First-principles data

| compound | space group | system | method | remark | surface energy per unit area [J/m²] |
|---|---|---|---|---|---|
| Hf<sub>3</sub>Cu | P4/mmm, #123 | (110) surface plane, 11.0 Å thick layer | rev-vdW-DF2 | doubtful: it includes the strain energy of another functional's geometry | 2.01 |
| MgSnP | R-3m, #166 | (0001) surface plane, 9.1 Å thick layer | PET-MAD-S 1.6 (machine-learned potential) | - | 0.36 |
| Br$_{4}$Cl$_{2}$RuTl$_{2}$ (001) | C2/m | 11.7 Å film | HSE06 hybrid DFT | doubtful: it includes the strain energy of another functional's geometry | 0.04 |
| MgFe4Sn6 | I-42m | (001) surface, 9.5 Å film | HISS | doubtful: it includes the strain energy of another functional's geometry | 0.56 |